Calculations on ordered ScCoSn₀.₅Si₀.₅ (Fmm2) with DFT-PBE yield a magnetization M of 0.02 Bohr magnetons per atom.
Calculations on a neutral aluminum vacancy (V(Al)) (next to 2 Cu and 5 Pt) in Pt₃CuAl₄ (R3) (32-atom cell, from the pure elements) with PET-OMAD-S (machine-learned potential) yield a formation enthalpy of 1.86 eV.